DFT results

1. ScSi₂TaO₈ [I4̄, tetragonal]: GGA-PBEsol static dielectric constant κ 16.6
2. SiO₂ [C2, monoclinic], -0.75% [100] uniaxial strain: r²SCAN static dielectric constant κ 3.3 [measured: unstrained SiO2 (amorphous, vitreous silica): static permittivity 3.8 (293 K)]
3. MgGeP₂O₈ [C2/m, monoclinic], -2% [001] uniaxial strain: GGA-PBEsol static dielectric constant κ 8.6
4. LuFCl2 [C2/c], at 4 GPa: GGA-PBEsol static dielectric constant κ 9.9
5. calcium scandium bismuth oxide Ca₂ScBiO₆ [R3̄, rhombohedral]: GGA-PBEsol static dielectric constant κ 25.9
6. francium rubidium hydride Fr₂RbH₃ [I4/mmm, tetragonal]: r²SCAN static dielectric constant κ 10.2
7. La₂SeSHF [P6̄m2, hexagonal], 2/2 superlattice: GGA-PBEsol static dielectric constant κ 16.7
8. thallium gallium aluminum phosphide TlGa₃Al₂P₆ [P3m1, trigonal]: r²SCAN (remark: doubtful) static dielectric constant κ 11.7